DFT results

Crystal  Space group  Functional  Result
O12RhSr4Ti3  C2/m  DFT (r2SCAN)  states at the Fermi level 0.27 per eV per atom
BrCs5F4  C2/m  DFT (r2SCAN)  r2SCAN gap without the coupling 5.19 eV
Bi12Ru4Sr  Im-3  r2SCAN+rVV10  nearest neighbours (Ru–Bi) 2.71 Å; nearest neighbours (Sr–Bi) 3.63 Å
CaH6Na4  Cmcm  DFT (r2SCAN)  formation energy -0.36 eV per atom